Computed values

Compound	Functional	Shortest La-O bond in the coordination sphere of the central atom [Å]	Longest La–O coordination distance at the La center [Å]	Intrinsic atomic orbital (IAO) charge of the central La atom [e]	net atomic charge of the central lanthanum atom by Bader partitioning [e]	Internuclear distance between the central atoms [Å]
gaseous [La(OSiMe3)3]2	PBE0-D3(BJ)	2.180	2.430	1.30	2.22	3.807